DFT results

the study of adsorption in HSE06+D4 (starting from r²SCAN's structures) predicts that orthorhombic Ho3GaO6 (1 1 0) (space group #36) (slab: large) (remark: at this coverage) has an adsorption energy of H by HSE06+D4 of 1.09 eV.
DFT (r2SCAN) gives the (102) surface of VFe4 (space group Fmmm) a work function of 3.82 eV.
DFT (r2SCAN) gives Dy2MgTiO6 (space group P21/c) (remark: 4f levels left out) a computed band gap of 3.79 eV.
DFT (r2SCAN) gives a neutral Cd vacancy in MgCdO2 (space group R-3m) a change of the net moment by a vacancy of 1.98 μB.
DFT (r2SCAN) gives orthorhombic ZrFeAl (space group #63) a mean energy of a set of vacancies of 2.48 eV.
DFT (r2SCAN) predicts that monoclinic gallium tantalate (space group #12) has a volume of 12.5 Å³/atom.
DFT (r2SCAN) predicts that rhombohedral ScHf4C3N2 (space group #166) has an elongation of the equilibrium shape of 1, a flatness of the equilibrium shape of 1, a share of the equilibrium shape on its main form of face of 100 %, a mean surface energy of the equilibrium shape of 1.72 J/m², a formation energy of a 5 nm particle of -1.327 eV per atom and a sphericity of the equilibrium shape of 0.81.
DFT (r2SCAN) predicts that rhombohedral Bi3Sb (space group #160) has a density of 8.73 g/cm³, an energy above competing phases of 8 meV/atom, a cohesive energy of 2.35 eV/atom and a states at Fermi level of 0.07 per eV per atom.
rev-vdW-DF2 predicts that tetragonal BaCu2O2 (space group #141) has a formation energy of -1.48 eV/atom.
r²SCAN+U gives triclinic Fe17O18 (space group #2) a density of 5.67 g/cm³ and an energy above competing phases of 32 meV/atom.
DFT (r2SCAN) predicts that monoclinic Sc5ZrC4 (1 0 0) (space group #12) has a work function of 3.45 eV.
DFT (r2SCAN) predicts that hexagonal DyPdZn (space group #189) has a density of 9.61 g/cm³, an energy above competing phases of 12 meV/atom and a states at Fermi level of 0.67 per eV per atom.